Calculated properties

ZnGa2Se4 (P-42m) / r²SCAN / net magnetic moment: 0.0 μB/atom
(231) Nb₅Pd₄P₄ surface (I4/m) / r²SCAN / surface energy: 1.7 J/m2
Li3LuBr6 (C2) / r²SCAN / volume: 26 Å³/atom
(001) ZnSnAsP surface (I2₁2₁2₁) / r²SCAN (remark: may be polar) / surface energy: 1.0 J/m2
ZrMnGe₂ (Pbam), u: 6.3, j: 0.95, double counting: fixed, kelvin: 600 / r²SCAN+DMFT at 600 K with U = 6.3 eV, J = 0.95 eV and a fixed double counting / magnetic ions' share of the states at the poorer edge of the gap by DMFT, taken as 0 if there is no gap or a wide band sets it: 0.00 %
(211) AgAlSnSe₄ surface (I-4) / r²SCAN / surface energy: 0.5 J/m2
TlGaSe₂ (thallium gallium diselenide) (I4/mcm) / r²SCAN+rVV10 / bulk modulus: 35 GPa
ZnSiSb2 (I-42d) / HSE06+D3 / volume: 26 Å³/atom
Sc₄ZrO (R-3m) / r²SCAN / shear modulus: 49 GPa / Young's modulus: 122 GPa
Y₅AuTe₄ (I4/m) / r²SCAN / bulk modulus: 59 GPa
CuScSnS₃ (Cmc2₁) / r²SCAN+rVV10 / shear modulus: 35 GPa / Young's modulus: 84 GPa
RbTlSe₃ (P2₁/c) / HSE / calculated least direct gap: 1.69 eV / calculated band gap with spin-orbit coupling: 1.65 eV
YNiBC (P4/nmm) / r²SCAN / formation energy: -0.6 eV/atom
ZrNb2Fe9 (R-3m), (10-14) surface / r²SCAN / surface energy: 2.7 J/m2
TiV₃ (Immm) / r²SCAN / net magnetic moment: 0.0 μB/atom
monoclinic Sr₂ScSbO₆ / HSE / calculated band gap: 5.8 eV
RbInTe2 (I4/mcm), neutral In vacancy / r²SCAN+rVV10 / change of the net moment by a vacancy: 1 μB
(111) IrSn₂ surface (Fm-3m) / RPBE (remark: on (111), next to Ir) / energy of H2's fragments side by side in RPBE: 0.09 eV
Gd2Pt2Cd (P4/mbm) / r²SCAN (remark: the magnetic order is undecided) / largest atomic moment: 7.07 μB / magnetisation: 0.00 T / size of the spin polarisation at Fermi level: 0.00 % / lead of parallel spins over the best other order: -2 meV per magnetic atom
InAlP2 (P-4m2) / a search for surface states (r²SCAN) (remark: may differ on a face or cut of like energy) / calculated semilocal surface band gap: 1.24 eV
Bi8Zn16V7SbO48 (P1) / r²SCAN / bulk modulus: 82 GPa
CuGa3As2Te2 (P-4m2), (001) surface / HSE06, as a correction to r²SCAN+rVV10 / ionisation energy by HSE06: 4.78 eV / electron affinity by HSE06 at the most stable face: 3.70 eV
Ta₂Cr₃Si (P6₃/mmc) / GGA-PBEsol / shear modulus: 140 GPa / Young's modulus: 356 GPa
Rb₂AgTaS₄ (Fddd) / a fit to the RPA's screening (on r²SCAN's bands) / inverse range of the screening: 1.22 Å⁻¹